Calculations on Ba2TlNbO6 [R-3] with DD-r2SCANH yield a computed bandgap energy of 4.29 eV. With PBEsol, we obtain for the potassium sodium copper carbide KNaCu2C4 [P4/mmm] a mean atomic volume of 19.9 Å³/atom.